First-principles data

RbAgAu2Se2 in C2/m (element: Rb) was studied in r²SCAN+rVV10, harmonic, where its RMS displacement of Rb along one axis at 298 K (r2SCAN+rVV10) equals 0.191 Å.

CsRbPtP₂ in Cmcm, no. 63 was studied in r²SCAN+rVV10, harmonic, where its RMS displacement of Rb along one axis at 298 K (r2SCAN+rVV10) equals 0.144 Å.